First-principles data

With r2SCAN+SOC, we obtain for the (10-10) surface of Y2ZrIr3 (P63/mmc) (4.9 Å film) an electron work function of 3.27 eV.

With r2SCAN+SOC, we obtain for the (110) surface plane of CuPdIrTi (F-43m) (6.4 Å film) an electron work function of 4.64 eV.

With DFT-r2SCAN, we obtain for the (010) surface of Ti5Sb (Cmmm) (6.5 Å film) an electron work function of 4.56 eV.

With DFT-r2SCAN, we obtain for the (11-20) surface plane of MoSiC<sub>2</sub> (R3m) (4.6 Å film) an electron work function of 4.73 eV.

Calculations on the (100) surface of Ti2ZnSn (I4/mmm) (4.0 Å film) with DFT-r2SCAN yield an electron work function of 4.08 eV.

With DFT-PBEsol, we obtain for a (110) film of HfTiMnRh (about 9 Å thick, with Cu for the outermost Mn) an electron work function of 4.10 eV.

With DFT-PBEsol, we obtain for the (110) surface plane of MgSrBa<sub>2</sub> (P4/mmm) (18.3 Å film) (remark: doubtful: the differences between the cells may be largely numerical noise or rounding) an electron work function of 2.58 eV.

Calculations on the (100) surface of BaAg3Sb2 (C2/m) (7.9 Å film) with DFT-r2SCAN yield an electron work function of 3.46 eV.

With AM05, we obtain for the (100) surface plane of HfSc<sub>2</sub>Ge<sub>2</sub> (P4/mbm) (3.6 Å film) an electron work function of 2.97 eV.

Calculations on the (110) surface plane of InZnNiTi (F-43m) (4.4 Å film) with MVS yield an electron work function of 4.44 eV.

With MS-PBEl, we obtain for an isolated sheet of WOF<sub>3</sub> (Cmcm) (1 layer) an electron work function of 5.43 eV.

With TM, we obtain for the (311) surface plane of face-centered cubic Pt (9.5 Å film) an electron work function of 5.51 eV. Experiment gives Pt (Fm-3m) a work function of 5.65 eV (thermionic).

With DFT-PBEsol, we obtain for the (11-20) surface of PdAl4Si (R-3m) (8.5 Å film) an electron work function of 4.48 eV.

With DFT (LDA), we obtain for the (100) surface of MgLaAgSi2 (I-4m2) (8.5 Å film) an electron work function of 3.94 eV.

With DFT-HSE06, we obtain for the (100) surface of La3Cu (Imm2) (7.2 Å film) an electron work function of 2.86 eV.

Calculations on the (11-20) surface of ZrAuGa (P-6m2) (8.7 Å film) with r2SCAN+SOC yield an electron work function of 4.49 eV.

With DFT-r2SCAN, we obtain for the (001) surface of Fe2Co (Fmmm) (5.9 Å film) an electron work function of 4.91 eV.

Calculations on the (010) surface of Co2Ge3 (C2/c) (7.4 Å film) with DFT-r2SCAN yield an electron work function of 4.52 eV.

With DFT-PBEsol, we obtain for the (11-20) surface plane of ordered ScTe<sub>0.5</sub>S<sub>0.5</sub> (P6<sub>3</sub>/mmc) (5.7 Å film) an electron work function of 3.30 eV.

Calculations on a (001) slab of ZrSc<sub>2</sub>Mg<sub>2</sub> (about 11 Å thick (on the ordered crystal's own axes), with Hg for the outermost Mg) with MVS yield an electron work function of 3.82 eV.

With r2SCAN+D3(BJ), we obtain for the (010) surface plane of PdRu<sub>3</sub>Zr<sub>2</sub>Si<sub>3</sub> (Amm2) (10.9 Å film) an electron work function of 3.73 eV.

Calculations on the (100) surface plane of Sn<sub>2</sub>NiMg (Cmmm) (6.9 Å film) with r2SCAN+rVV10 yield an electron work function of 4.33 eV.

Calculations on the (101) surface plane of NiTa<sub>4</sub>P (P4/mcc) (7.6 Å film) with rMS-RPBEl yield an electron work function of 4.04 eV.

With r2SCAN+SOC, we obtain for the (100) surface plane of Ga<sub>2</sub>Sc<sub>2</sub>La (I4/mmm) (6.6 Å film) an electron work function of 3.21 eV.